DFT results

Compound, Symmetry, Case, Functional, Result
NbW2S4Te2, Cm, at 3 GPa, r²SCAN+rVV10, V/N 19.8 Å³/atom
PdNb2S4Se2, C2/m, -, HSE06+D3(BJ), average DOS within approximately ±0.4 eV of the Fermi level 0.121 states/eV per atom